Task: estimate the r2SCAN result for a Ga atom (bonded to 5 O; 2.29 Å from the defect) at interstitial H (charge -1; as a hydroxyl; nearest metals Ga at 2.3 Å, Ga at 2.6 Å, Ga at 2.7 Å, Zn at 3.0 Å and Ga at 3.2 Å) in amorphous oxide of Ga and Zn in the atomic ratio 5:1 (remark: not checked against measurements; a learned potential made the glass; metals trap two of the electrons; includes a lasting rearrangement of the glass; without the cell's charged background, about 0.2 eV higher per unit of positive charge; with the core hole its sign may differ).
Answer: initial-state Ga 1s core-level binding energy shift relative to the Ga average in the defect-free film -0.37 eV and initial-state chemical shift of the Ga 1s XPS binding energy from the same atom's defect-free value -0.22 eV

Q: What does r2SCAN give for a Ga atom (bonded to 4 O; 3.07 Å from the defect) at interstitial H (charge +1; as a hydroxyl; nearest metals Zn at 2.5 Å, In at 2.7 Å, Zn at 2.7 Å, In at 2.8 Å and Ga at 3.1 Å) in amorphous phase of In-Ga-Zn-O with 2:3:1 cation stoichiometry (remark: not checked against measurements; a learned potential made the glass; includes a lasting rearrangement of the glass; without the cell's charged background, about 0.2 eV higher per unit of positive charge; with the core hole its sign may differ)?
A: The initial-state Ga 1s core-level binding energy shift relative to the Ga average in the defect-free film is -0.11 eV and the initial-state chemical shift of the Ga 1s XPS binding energy from the same atom's defect-free value is 0.06 eV.

Q: What does r2SCAN give for a Ga atom (neighbours O at 1.86, 1.89 and 1.94 Å; H at 1.57 Å; nearest metal Ga at 2.78 Å; 1.57 Å from the defect) at an O vacancy holding one H (charge +1; as H on metal; the missing O was bonded to 2 Ga and 1 Zn; nearest metals Ga at 1.8 Å, Zn at 2.0 Å, Ga at 2.8 Å, Zn at 3.3 Å and Ga at 3.5 Å) in amorphous phase of In-Ga-Zn-O with 1:3:2 cation stoichiometry (remark: not checked against measurements; a learned potential made the glass; includes a lasting rearrangement of the glass; without the cell's charged background, about 0.2 eV higher per unit of positive charge; with the core hole its sign may differ)?
A: The initial-state Ga 1s core-level binding energy shift relative to the Ga average in the defect-free film is 0.41 eV and the initial-state chemical shift of the Ga 1s XPS binding energy from the same atom's defect-free value is 0.01 eV.

Task: estimate the r2SCAN result for a Ga atom (bonded to 5 O and 1 H; to 6 O without the defect; 2.07 Å from the defect) at an O vacancy holding two H (charge 0; as two H on metals; the missing O was bonded to 3 Ga; nearest metals Ga at 2.0 Å, Ga at 2.1 Å, Ga at 2.5 Å, Ga at 3.4 Å and In at 3.5 Å) in amorphous oxide of In and Ga in the atomic ratio 1:5 (remark: not checked against measurements; a learned potential made the glass; with the core hole its sign may differ).
Answer: initial-state Ga 1s core-level binding energy shift relative to the Ga average in the defect-free film -0.35 eV and initial-state chemical shift of the Ga 1s XPS binding energy from the same atom's defect-free value 0.33 eV